Computed values

Ca2AgAuAs2 (space group P-6m2), (11-20) surface, 8.8 Å film
functional: DFT-r2SCAN
average distance from each atom to its closest neighbor: 2.653 Å
vertical distance between the film's topmost and bottommost nuclei: 7.136 Å
smallest interatomic separation: 2.479 Å